According to DFT (PBEsol), ordered PbSe0.5Te0.5 (space group P4/mmm) has a formation energy from the elements of -0.4 eV atom⁻¹.

According to optB86b-vdW, BiK2Li (space group Cmcm) has a formation energy from the elements of -0.5 eV atom⁻¹.

At the DFT (PBEsol) level, AlCu3Ti (space group Cmcm) shows a formation energy from the elements of -0.2 eV atom⁻¹.

According to DFT (PBEsol), Co5Ti6 (space group Immm) has a formation energy from the elements of -0.3 eV atom⁻¹.